DFT-r2SCAN run on HfO2 in Pca21, Ti on Hf's site next to interstitial H, charge +1, C1 symmetry, atom: the defect's H, with 1 O, 1 Ti and 1 Hf as neighbours finished: ω_E (stiffest axis, all other atoms clamped) = 3375 cm⁻¹, second-highest vibrational wavenumber from the single-atom partial Hessian (all other atoms frozen) = 959 cm⁻¹, Einstein wavenumber along the softest principal axis (all other atoms fixed) = 823 cm⁻¹
HSE06 on r2SCAN geometries run on amorphous Ga-Zn oxide (Ga:Zn = 1:5), Zn atom (bonded to 3 O and 1 H; to 4 O without the defect; 1.71 Å from the defect) (the higher in coupling of 2 such) at an O vacancy holding two H (charge 0; as two H on metals; the missing O was bonded to 1 Ga and 3 Zn; nearest metals Ga at 1.8 Å, Zn at 2.0 Å, Zn at 2.7 Å, Zn at 2.8 Å and Zn at 3.1 Å) (remark: such values missed their lab check; a learned potential made the glass) finished: ⁶⁷Zn quadrupolar coupling constant C_Q = 10.3 MHz
PBEsol + harmonic transition-state theory on rescaled r2SCAN geometries and vibrations run on N2TaTi in I4_1/amd, interstitial H diffusion, quantum tunneling not included, direction of highest diffusivity, lying in the (001) plane, H2 pressure of 1 bar, extrapolated from the dilute limit neglecting compound formation (remark: not checked against measurements; the real crystal is probably full of vacancies, unlike this ideal one) finished: log10 permeability in atoms/(m·s) at 100 °C = -21.7, log10 permeability in atoms/(m·s) at 400 °C = -3.7, log10 permeability in atoms/(m·s) at 800 °C = 4.7
TASK on r2SCAN geometries run on InGaZnO4 in the R3m structure with 11.1% Te occupancy of the In positions (dopant density 1.4×10²¹ cm⁻³), crystal with separate Ga and Zn layers, neutral dopants in a periodic supercell, undoped r2SCAN lattice parameters, C_s site symmetry, without SOC (remark: not checked against measurements; another form is close in energy, and other methods may prefer it; one dopant per cell can't show mixed charge states) finished: ratio of free-electron concentration to dopant concentration = 1
DFT-r2SCAN run on planar-constrained hexagonal h-GaN with 16.7% of the cations replaced by Zn and 16.7% by Hf, ε_xx = ε_yy = +2% referred to the wurtzite phase's (0001) plane, one SQS realization, Ga32Zn8Hf8N48 (remark: not checked against measurements) finished: lattice parameter a = 3.331 angstrom, c-axis lattice parameter = 4.857 angstrom
DFT-HSE06 run on tetragonal SrTiO3 in I4/mcm, vanadium (V, which isn't a vacancy) on Ti's site, charge -1, spin 1, about C1 symmetry, nucleus: O with 1 Ti at 1.88 Å, 1 V at 1.99 Å and 3 Sr at 2.66 to 2.76 Å, 1.99 Å from the atom with the most spin, mean of 2 alike (remark: some of the distortion may be the host's own) finished: isotropic ¹⁷O hyperfine constant A_iso = 3.52 MHz, anisotropic part b of the ¹⁷O hyperfine interaction (A∥ = a_iso + 2b) = -1.00 MHz, ¹⁷O quadrupole coupling constant = -1.14 MHz, asymmetry parameter η = 0.47, local spin population from Voronoi analysis = 0.008 electrons, s-orbital spin population in the atom's PAW sphere = -0.001 electrons
a mean-field microkinetic model on rev-vdW-DF2 (worse than guessing on published processes) run on thermal ALD of Ni on Ni(111) from NiCp2, then H2O, doses: 10 Pa for 2 s then 100 Pa for 10 s, with 5 s purges (remark: this model missed its lab check; may miss an oxide, with no Hubbard U; the model has no sink for the precursor's carbon, so any that stays limits growth; self-limited growth) finished: net growth per cycle of nickel at a deposition temperature of 300 °C = 1.8 atoms/nm², net growth per cycle of nickel at a deposition temperature of 400 °C = 2.0 atoms/nm²
transition-state theory on r2SCAN+rVV10 run on a single H adatom on bare InAs(110) (remark: this method missed its lab check on barriers; the search for paths was incomplete; the program warned about an electronic state) finished: k_hop,2 per path, second-easiest direction (T = 25 °C) = 6.4e-06 s⁻¹, k_hop,2 per path, second-easiest direction (T = 100 °C) = 0.032 s⁻¹, k_hop,2 per path, second-easiest direction (T = 250 °C) = 580 s⁻¹, k_hop,2 per path, second-easiest direction (T = 400 °C) = 140000 s⁻¹